tetragonal Nb3TaPb2Ba2O12 (No. 107) / PBEsol / DOS within ~0.4 eV of E_F: 0.303 states/eV per atom / alloy formation enthalpy from the P4/mmm parent compounds BaPbTa2O6 and BaPbNb2O6: -3.834 meV per atom
Mn2FePdNi8 (Amm2), neutral Ni vacancy (site 3 of 5), 24-atom cell / HSE12 (remark: doubtful: the cells may be in different spin or electronic states, so their differences needn't come from the stated change) / DOS within ~0.4 eV of E_F: 0.202 states/eV per atom / electron spin polarization in an energy window around E_F: -6.15 % / total spin magnetic moment of the cell: 36.52 μ_B / largest local magnetic moment (spin contribution): 4.165 μ_B
tetragonal Ta2Si (No. 140), Cd_{Si} center, sublattice concentration 1/8 / PBEsol / DOS within ~0.4 eV of E_F: 0.600 states/eV per atom
keithconnite (Pd20Te7) / HISS / DOS within ~0.4 eV of E_F: 0.289 states/eV per atom
Ca2Pd9Bi (P4/mmm) / r2SCAN / DOS within ~0.4 eV of E_F: 0.597 states/eV per atom
rhombohedral CuCo3YMg (No. 160) / LDA / DOS within ~0.4 eV of E_F: 0.997 states/eV per atom / electron spin polarization in an energy window around E_F: -49.05 % / largest local magnetic moment (spin contribution): 1.105 μ_B
tetragonal ordered Ti2Ge0.5Si0.5 (No. 124), Va_{Ge}× center, simulation box of 24 atoms / HSE06 / DOS within ~0.4 eV of E_F: 0.466 states/eV per atom
monoclinic Pt2VSe4Te2 (No. 12), Va_{Te}× center, simulation box of 27 atoms / r²SCAN+D3(BJ) / DOS within ~0.4 eV of E_F: 0.428 states/eV per atom / electron spin polarization in an energy window around E_F: 34.92 % / total spin magnetic moment of the cell: 4.985 μ_B / largest local magnetic moment (spin contribution): 1.806 μ_B
tetragonal InRu2Hf (No. 123), Va_{Hf}× center, simulation box of 32 atoms / HSE06 / DOS within ~0.4 eV of E_F: 0.473 states/eV per atom
trigonal NbTaC (No. 156), Ta_{Nb}× center, simulation box of 27 atoms / PBEsol / DOS within ~0.4 eV of E_F: 0.361 states/eV per atom
Si7C3 (Cm), Sb substituting for Si (site 4 of 7), 1 in 21 / HSE06 / DOS within ~0.4 eV of E_F: 0.087 states/eV per atom
Ta3Fe (Pm-3n) / rSCAN / DOS within ~0.4 eV of E_F: 0.697 states/eV per atom
rhombohedral SnZnIrSr (No. 160), Sb_{Sn} center, sublattice concentration 1/8 / r2SCAN / DOS within ~0.4 eV of E_F: 0.398 states/eV per atom
hexagonal AlTa4C3 (No. 194), W_{Ta} center (3-fold site), doped with 12.5% tungsten / SCAN+rVV10 / DOS within ~0.4 eV of E_F: 0.333 states/eV per atom
tetragonal Al4PtIr3 (No. 123), Va_{Ir}× center (next to 8 Al, 5 Ir and 1 Pt), simulation box of 32 atoms / PBEsol / DOS within ~0.4 eV of E_F: 0.253 states/eV per atom
Nb2WMoSi8 (Cmm2), neutral Si vacancy (next to 4 Nb, 5 Si and 1 W), 36-atom cell / SG4 / DOS within ~0.4 eV of E_F: 0.356 states/eV per atom
1T-TaS2 / vdW-DF2 / DOS within ~0.4 eV of E_F: 0.565 states/eV per atom
orthorhombic CrWO4 (No. 65), Bi_{W} center, sublattice concentration 1/4 / WC (remark: not the ground state) / DOS within ~0.4 eV of E_F: 0.215 states/eV per atom / electron spin polarization in an energy window around E_F: 61.87 % / total spin magnetic moment of the cell: 12.96 μ_B / largest local magnetic moment (spin contribution): 2.800 μ_B
Zr5Ti5Ge6 (Amm2), neutral Ti vacancy (5-fold site), 32-atom cell / HSEsol / DOS within ~0.4 eV of E_F: 0.406 states/eV per atom
trigonal Sn3In3Au4 (No. 156) / TM / DOS within ~0.4 eV of E_F: 0.367 states/eV per atom
NbTi3O8 (Pmm2) / HSE12s / DOS within ~0.4 eV of E_F: 0.277 states/eV per atom
A15 Nb3Al (Pm-3n) / SOGGA / DOS within ~0.4 eV of E_F: 1.279 states/eV per atom
monoclinic Mo3NbS7Se (No. 8), Va_{S}× center (site 2 of 7), simulation box of 24 atoms / r2SCAN / DOS within ~0.4 eV of E_F: 0.329 states/eV per atom
hexagonal Ru3Cr (No. 187), W_{Cr} center, sublattice concentration 1/9 / r²SCAN+rVV10 / DOS within ~0.4 eV of E_F: 0.983 states/eV per atom